Calculated properties

Calculations on the reaction C10H23OSi* + H* → C10H24OSi at a full inhibitor layer of (dimethylamino)dimethyl(octyl)silane (bound by SiMe2(nOct)(NMe2) + H* → SiC10H23* + C2H7N; 2.8 per nm²) on amorphous SiO2 with 4.1 OH/nm² (1.45 nm² cell) with transition-state theory on rev-vdW-DF2//r²SCAN+rVV10 (remark: r2SCAN+rVV10 missed its lab check on layers' densities and losses; one patch of a glass that a learned potential made; the slab has a lower form; with estimated vibrations) yield an E_a for desorption of the gaseous product (Arrhenius, 250 °C) of 1.04 eV and a common logarithm of k_des in s⁻¹ for the volatile product at 250 °C of 9.4.
Calculations on the reaction O-H* + Hf(NO3)4 → O-Hf(NO3)3* + HNO3 at a full inhibitor layer of acetylacetone (enol) (bound by Hacac + OH* → C5H7O2* + H2O; 3.3 per nm²) on amorphous HfO2 with 6.7 OH per nm² (1.19 nm² cell, gas at 10 Pa) with transition-state theory on HSE06-D3(BJ)//r²SCAN+rVV10 (remark: not checked against measurements; one patch of a glass that a learned potential made; the inhibitors move aside, over an unknown barrier; with estimated vibrations) yield an E_a for desorption of the gaseous product (Arrhenius, 250 °C) of 0.59 eV and a common logarithm of k_des in s⁻¹ for the volatile product at 250 °C of 11.8.